Calculated properties

Task: estimate the r²SCAN molecular dynamics result for the recoil ejection of AlF from the surface of initially clean Al(111) surface with F at a coverage of 7.3 × 10¹⁴ cm⁻² (single trajectory, E$_{recoil}$ = 5.364 eV, whole-group kick of AlF (shared ligands counted) outward along the surface normal, 7 Al-Al + 1 F-Al anchoring bonds, Al depth 4.69 Å below the highest atom, 0.83 nm² cell at 0 K).
Answer: maximum atomic displacement in the slab as the AlF clears the surface 0.75 Å

Q: What does r²SCAN ΔSCF on r²SCAN+rVV10 geometries give for an N atom (bonded to 2 C and Hf) of intact adsorbed Hf(NMe2)4 on AlN(10-10) with 1 ML of NH$_2$ on Al and 1 ML of H on N (1 ML = one per top-layer atom of that element) (areal coverage of 1.08 per square nanometer) (remark: its lab check passed, but had no case like this)?
A: The N 1s core ionization energy (relative to the vacuum level of the surface with no adsorbate, calibrated using one experimental peak) is 401.22 eV, the XPS chemical shift of N 1s from the substrate component is 0.35 eV, the initial-state contribution to the substrate-referenced nitrogen 1s binding-energy shift is -0.25 eV and the ΔBE_final(N 1s) vs. substrate peak is 0.60 eV.

Q: What does LAK on r²SCAN geometries give for an In atom (bonded to 5 O; 3.14 Å from the defect) at interstitial H (charge -1; as a hydroxyl; nearest metals In at 2.5 Å, In at 2.6 Å, In at 2.8 Å, In at 2.8 Å and In at 3.0 Å) in amorphous In$_2$O$_3$ (remark: such values missed their lab check, which had only other elements; a learned potential made the glass; it may ionize in a larger cell; metals trap two of the electrons, and in HSE06 such forms are almost never as stable as charge +1; includes a lasting rearrangement of the glass)?
A: The ¹¹⁵In NMR quadrupolar coupling parameter C_Q is -227 MHz.

Task: estimate the ωB97M-V/SMD//B3LYP-D4 result for the aqueous cleavage of the Si-O bond of SiF3-OSiH3 (a cluster model of SiO2) by F⁻ (2 further explicit waters, etchant at 1 mol/L, associative path) (remark: this method missed its lab check).
Answer: electronic energy ΔE of the product complex referenced to the free reactants -102.2 kJ/mol

Q: What does r2SCAN give for decohesion at a (111) layer of selenium atoms substituting for iridium in Ir (iridium) in Fm-3m (Γ_Se = 3.91 nm⁻² (1 per 4 primitive 2D cells), cell charge q = 0, cleaved between atomic planes spaced by 2.22 Å) (remark: this method missed its lab check)?
A: The E$_{seg}$ per Se atom (bulk → relaxed cleavage surface, negative values weaken cohesion) is -2.92 eV and the change in relaxed work of separation ΔW$_{sep}$/W$_{sep}$,0 relative to the pure crystal is -36.3 %.

Task: estimate the PBEsol ΔSCF on r²SCAN+rVV10 geometries result for a Ga atom (in C4H10Ga; bonded to 2 C, and to 2 O of the surface) of the adsorbed product of the step GaEt3 → GaEt2* + Et* on clean m-HfO$_2$(-111) (areal coverage of 0.76 per square nanometer) (remark: its lab check passed, but had no case like this; its calibration, in a metal, may not carry over; the product may have lower forms).
Answer: Ga 2p3/2 core ionization energy (relative to the vacuum level of the surface with no adsorbate, calibrated using one experimental peak) 1121.90 eV

Task: estimate the r2SCAN result for the Ti–C complex ($\mathrm{Ti_{Zr}}$–$\mathrm{C_{O}}$) in monoclinic zirconium dioxide (charge +4, at a 3-fold site of O, C1 symmetry, local vibrational mode: the 2nd highest of 2, mainly a stretch of O-C) (remark: the structure may be metastable in r2SCAN).
Answer: fraction of the mode's kinetic energy localized on the defect's C atom 0.64 and normalized kinetic energy distribution (KED) weight in the mode for a neighboring O atom 1.30 Å away from the defect's C 0.34

Task: estimate the harmonic transition-state theory on rev-vdW-DF2 result for the reaction Al(CH3CH(CH2)CH3)2(Me-amd)* → Al(CH3CH(CH2)CH3)(Me-amd)* + CH3CH(CH2)CH3* on Al-terminated θ-CuAl2(001) (Me-amd: N,N'-dimethylacetamidinate) (remark: this method missed its lab check on barriers).
Answer: log10 of the reaction probability per incident gas molecule at 300 °C -0.1

Task: estimate the optB88-vdW//rev-vdW-DF2 result for a SiHI$_2$ adsorbate on Si-terminated Mo$_3$Si(110) bearing 5.9 O atoms nm⁻² (supercell area of 1.35 nm²) (remark: the same calculation in rev-vdW-DF2 missed its lab check on clean surfaces; the layer rearranges into a higher form than its reference, and a lower one may exist; an adsorbed state may be short-lived).
Answer: ΔΔE_ads vs. clean surface (positive = weaker binding) 0.30 eV

Q: What does binary-encounter-Bethe (BEB) theory on G0W0 levels//ωB97X-D3(BJ) give for gaseous Ru(CO)2(PMe3) (name: dicarbonyl(trimethylphosphine)ruthenium) (remark: not checked against measurements)?
A: The 50 eV total electron ionisation (EI) cross-section is 26.5 Å², the 70 eV total electron ionisation (EI) cross-section is 27.8 Å², the 100 eV total electron ionisation (EI) cross-section is 27.0 Å², the 200 eV total electron ionisation (EI) cross-section is 21.6 Å², the 500 eV total electron ionisation (EI) cross-section is 12.7 Å² and the 1000 eV total electron ionisation (EI) cross-section is 7.75 Å².

Q: What does LAK ΔSCF on r²SCAN geometries give for an O atom (of a hydroxyl; neighbours Ga at 1.83 Å (which has 4 O), Ga at 1.94 Å (4 O); H at 1.006 Å; 1.01 Å from the defect) at interstitial H (charge +1; as a hydroxyl; nearest metals Ga at 2.3 Å, Ga at 2.4 Å, Ga at 2.4 Å, Ga at 2.5 Å and Ga at 2.9 Å) in amorphous Ga$_2$O$_3$ (remark: a learned potential made the glass; without the cell's charged background, about 0.2 eV higher per unit of positive charge)?
A: The XPS chemical shift ΔE$_b$ of the O 1s level relative to its mean in the defect-free film is 1.25 eV.

Q: What does G0W0@ωB97X-D3(BJ)//ωB97X-D3(BJ) give for gaseous BF3(OH2) (name: aquatrifluoroboron) (remark: not checked against measurements)?
A: The vertical ionization energy from occupied level 8 (counted from the HOMO, degenerate levels as one) is 20.3 eV, the vertical ionization energy from occupied level 9 (counted from the HOMO, degenerate levels as one) is 21.5 eV, the vertical ionization energy from occupied level 10 (counted from the HOMO, degenerate levels as one) is 35.0 eV, the vertical ionization energy from occupied level 11 (counted from the HOMO, degenerate levels as one) is 37.1 eV and the vertical ionization energy from occupied level 12 (counted from the HOMO, degenerate levels as one) is 38.3 eV.

Q: What does r2SCAN give for the Hf–Ca complex ($\mathrm{Hf_{Al}}$–$\mathrm{Ca_{Al}}$) in alpha-aluminum oxide in R-3c (lowest formation energy configuration for each q) (remark: not checked against measurements)?
A: The E(+/0) - E$_{VBM}$ is 0.11 eV, the d(E$_T$ − E$_V$)/dp, +1/0 level is -4 meV/GPa and the pressure coefficient of the energy separation from the (+1/0) level up to the CBM is 54 meV/GPa.

Q: What does HISS give for the vacancy–C complex ($\mathrm{Vac_{O}}$–$\mathrm{C_{O}}$) in quartz (silica) in P3$_2$21 (total magnetization (μB): 2 for q = 0, 1 for q = -1) (remark: the spin is unsure; this method missed its lab check)?
A: The E(0/−) - E$_{VBM}$ is 5.20 eV and the E$_{CBM}$ - E(0/−) is 3.77 eV.

Task: estimate the LAK on r²SCAN geometries result for a Zn atom (neighbours O at 1.94, 2.06 and 2.13 Å; H at 1.61 Å; nearest metal Zn at 2.83 Å; 1.61 Å from the defect) at an O vacancy with one H 2.1 Å away (charge -1; as H on metal; the missing O was bonded to 2 Ga and 1 Zn; the metals nearest to the vacant site are Ga at 1.6 Å, Zn at 1.9 Å, Ga at 1.9 Å, Ga at 2.7 Å and Zn at 3.4 Å) in amorphous indium gallium zinc oxide with an atomic ratio of In:Ga:Zn = 2:1:1 (remark: such values missed their lab check; a learned potential made the glass; it may ionize in a larger cell; metals trap two of the electrons, and in HSE06 such forms are almost never as stable as charge +1; the sign means little, as η is near 1).
Answer: C_Q(⁶⁷Zn) -34.0 MHz and electric-field-gradient (EFG) asymmetry η 0.93

Q: What does PBEsol give for a-Ru$_{30}$W$_{45}$C$_{25}$ (melt-quench model) (remark: a learned potential made the glass)?
A: The typical nearest-neighbour C–C separation is 2.98 Å, the characteristic distance from C to its nearest Ru neighbour is 2.07 Å, the characteristic distance from C to its nearest W neighbour is 2.08 Å, the typical nearest-neighbour Ru–Ru separation is 2.65 Å, the characteristic distance from Ru to its nearest W neighbour is 2.57 Å and the typical nearest-neighbour W–W separation is 2.72 Å.